Computed values

Formula & Case & Functional & Remark & Result \\
\hline
SiOCH, modeled as methylated amorphous SiO₂ with 2.8 Si-CH₃ and 1.4 OH per nm² & reaction O-H* + RuCpEt(CO)2 → O-RuEt(CO)2* + CpH (RuCpEt(CO)2 = dicarbonyl(cyclopentadienyl)(ethyl)ruthenium) at a full inhibitor layer of bis(dimethylamino)dimethylsilane (bound by SiMe2(NMe2)2 + H* → SiC4H12N* + C2H7N; 0.7 per nm²), cell footprint 1.45 nm² & optB88-vdW//r2SCAN+rVV10 & not checked against measurements; one patch of a glass that a learned potential made; the slab may have a lower form & TS energy relative to separated reactants 0.81 eV; barrier height measured from the adsorbed state 1.69 eV; change in transition-state energy on inhibition, inhibited minus uninhibited, most favourable site on each surface 0.54 eV; ΔE_rxn (separated reactants → adsorbed products) 0.49 eV; energy of the separated products relative to the separated reactants 1.39 eV \\
clean W(110) & reaction MoO2Cl2 → MoO2Cl* + Cl* at a full inhibitor layer of aniline (bound by aniline → C6H6N* + ½ H2; 2.0 per nm²), less one molecule per cell,, cell footprint 1.48 nm² & r2SCAN+rVV10 & not checked against measurements; an unconfirmed saddle & TS energy relative to separated reactants -5.37 eV \\
clean Ru(0001) & reaction [C4H7O]* + MoCl5 → Cl* + [C4H7O]MoCl4* at a full inhibitor layer of butanal (bound by butanal → C4H7O* + ½ H2; 3.8 per nm²), cell footprint 1.57 nm² & optB88-vdW//r2SCAN+rVV10 & not checked against measurements; from a constrained structure, not a true saddle; the top may be a constrained point on the way into the layer & TS energy relative to separated reactants -1.18 eV \\
a-Si₃N₄ slab terminated by NH₂ (4.3 nm⁻²) and NH (4.3 nm⁻²) & reaction [C2F3O2]* + Mo(CO)6 → [C2F3O2]Mo(CO)5* + CO at a full inhibitor layer of CF3COOH (bound by CF3COOH + NH2* → C2O2F3* + NH3; 3.4 per nm²), less one molecule per cell,, cell footprint 1.16 nm² & ωB97M-V//r2SCAN+rVV10 & not checked against measurements; its edge-sharing tetrahedra may be unusually reactive; one patch of a glass that a learned potential made; the slab has a lower form & TS energy relative to separated reactants 0.71 eV; barrier height measured from the adsorbed state 1.43 eV; ΔE_rxn (separated reactants → adsorbed products) 0.19 eV; energy of the separated products relative to the separated reactants 0.44 eV \\